DFT results

[PET-OMat-S (machine-learned potential)] VCoS2Br2, two-dimensional (2D) nanosheet, +2.25% biaxial strain in its plane: strain energy per atom = 6.489 meV per atom, avg. in-plane σ2D (tension > 0) = 1.694 N/m
[LDA] hexagonal WTaSe4 in P-6m2, no. 187, +2% uniaxial strain along [11-20]: DOS within ~0.2 eV of EF = 0.442 states/eV per atom
[r2SCAN] VWSe4, sheet, on the lattice of NbWSe4: workfunction = 5.5 eV
[PBE] monoclinic Al2Ga2N3P in Cm, no. 8, +1.2% uniaxial strain along [010]: longest center-to-vertex distance in the Ga coordination polyhedron = 2.231 Å, mean transverse strain ε_trans = -0.302 %